First-principles data

GGA-PBEsol run on chlorine at a Σ13 (510)[001] symmetrical tilt grain boundary in body-centered cubic molybdenum, 1.32 solute atoms per nm² (remark: the same calculation in r2SCAN missed its lab check) finished: minimum segregation energy over all sites, relative to the most stable bulk Mo site (negative if bound) = -2.24 eV